DFT results

## orthorhombic MgGa₂SiN₄ [No. 25]
GGA-PBEsol results
elastic Debye temperature: 679.3 K

## hexagonal AuRhSe₂ [No. 194]
LC-ωPBE results
volume: 21.2 Å³/atom

## PdIn3Bi3 [I4mm]
LDA results
remark: doubtful: it includes the strain energy of another functional's geometry
energy of formation: -0.07 eV/atom

## BaSr3Pt4Te4 [C2/m], +1% uniaxial strain along [010], other dimensions held
MACE-MPA-0 (machine-learned potential) results
energy relative to the unstrained cell: 0.876 meV/atom
uniaxial stress, positive in tension: 0.995 GPa

## triclinic CsIBr₆ [No. 2], initial space group P1̄
GGA-PBEsol results
volume: 39.1 Å³/atom

## SrS3 [Aea2], -2.4% biaxial strain in the (001) plane
HSE results
remark: doubtful: two programs disagree under PBEsol
mean electron mass: 0.78 m_e

## La4AgS7 [C2/m], -1.2% biaxial strain in the (010) plane
PET-OMat-S (machine-learned potential) results
energy relative to the unstrained cell: 2.219 meV/atom
mean in-plane stress, positive in tension: -1.179 GPa

## trigonal Sr₃Fe₂SnO₉ [No. 164]
r²SCAN results
net moment: 0.53 μB/atom

## hexagonal W₃NbSe₈ [No. 187]
GFN1-xTB (tight binding) results
lowest optical phonon at the zone centre (negative if imaginary): 12.22 cm⁻¹

## triclinic C₁₀HgMn₂O₁₀ [No. 2], under an applied pressure of 4.5 GPa
rev-vdW-DF2 results
remark: doubtful
mean electron mass: 2.81 m_e

## monoclinic ordered Hf₀.₅Zr₀.₅Mo₂O₈ [No. 5], biaxial ε∥ = +0.5%, (001) plane
PET-OMAD-S (machine-learned potential) results
energy relative to the unstrained cell: 0.393 meV/atom
mean in-plane stress, positive in tension: 0.940 GPa

## tetragonal ordered Ga₀.₅Al₀.₅S [No. 140]
MACE-MPA-0 (machine-learned potential) results
energy of formation: -0.73 eV/atom